Calculations on a 5-layer stack of BN in Ab Bc Ab Ca Ab stacking (sites lettered from the bottom, anions in capitals) with rev-vdW-DF2 with spin-orbit coupling (remark: not checked against measurements) yield a CBM energy at the M point referenced to the top-surface vacuum level of -1.770 eV, a wavefunction weight on layer 1 from the bottom at the conduction band edge E_c of 8 %, a wavefunction weight on layer 2 from the bottom at the conduction band edge E_c of 51 %, a wavefunction weight on layer 3 from the bottom at the conduction band edge E_c of 27 %, a wavefunction weight on layer 4 from the bottom at the conduction band edge E_c of 12 % and a wavefunction weight on layer 5 from the bottom at the conduction band edge E_c of 2 %.

With rev-vdW-DF2 with spin-orbit coupling, we obtain for a 5-layer stack of WS2 in AbA BcB CbC BcB AbA stacking (stacking written from the bottom layer up, anion sites capitalized) (remark: not checked against measurements) a CB edge position (0.53 of the way from the zone centre to K) vs. top vacuum level of -4.322 eV, a wavefunction weight on layer 1 from the bottom at the conduction band edge E_c of 17 %, a wavefunction weight on layer 2 from the bottom at the conduction band edge E_c of 25 %, a wavefunction weight on layer 3 from the bottom at the conduction band edge E_c of 16 %, a wavefunction weight on layer 4 from the bottom at the conduction band edge E_c of 25 % and a wavefunction weight on layer 5 from the bottom at the conduction band edge E_c of 17 %.

With HSE06 on r2SCAN+rVV10 geometries, we obtain for a 5-layer stack of MoS2 in AbA BcB CaC AcA CaC stacking (stacking written from the bottom layer up, anion sites capitalized) (remark: not checked against measurements) a vacuum-aligned CBM at K (top-side vacuum reference) of -4.317 eV, a wavefunction weight on layer 1 from the bottom at the conduction band edge E_c of 100 %, a wavefunction weight on layer 2 from the bottom at the conduction band edge E_c of 0.00 %, a wavefunction weight on layer 3 from the bottom at the conduction band edge E_c of 0.00 %, a wavefunction weight on layer 4 from the bottom at the conduction band edge E_c of 0.00 % and a wavefunction weight on layer 5 from the bottom at the conduction band edge E_c of 0.00 %.

With rev-vdW-DF2 with spin-orbit coupling, we obtain for a 5-layer stack of WSe2 in AbA CaC AbA CaC AbA stacking (sites lettered from the bottom, anions in capitals) (remark: not checked against measurements) a CB edge position (0.56 of the way from the zone centre to K) vs. top vacuum level of -4.151 eV, a wavefunction weight on layer 1 from the bottom at the conduction band edge E_c of 9 %, a wavefunction weight on layer 2 from the bottom at the conduction band edge E_c of 28 %, a wavefunction weight on layer 3 from the bottom at the conduction band edge E_c of 27 %, a wavefunction weight on layer 4 from the bottom at the conduction band edge E_c of 28 % and a wavefunction weight on layer 5 from the bottom at the conduction band edge E_c of 9 %.